Simulation summary

## Si(100)-(2×1) with coadsorbed OH and H (one pair per dimer, all OH along one edge of the dimer row), band of the antisymmetric deformation of CH3 bonded to N (the higher in wavenumber of 2 such; 3 modes per cell) at the reacting site after the step O-H* + Hf(NEtMe)4 → O-Hf(NEtMe)3* + HNEtMe, 1.2 nm² cell
r²SCAN+rVV10 results
remark: the product may have lower forms
intensity-weighted average harmonic wavenumber: 1501 cm-1
harmonic frequency of the deuterated isotopologue (D replacing H): 1083 cm-1